Computed values

monoclinic HfO2 in P21/c, interstitial Mo, net spin 1 μB at charge +3 and 2 μB at charge +2, in a metastable form at charge +2 | r2SCAN meta-GGA (remark: a lower electronic state was found; the host also self-traps holes; such energies were too low in their lab check) | vertical emission energy for radiative hole capture at charge state +2: 1.07 eV | Franck-Condon photoionization energy for hole release from charge +3: 3.71 eV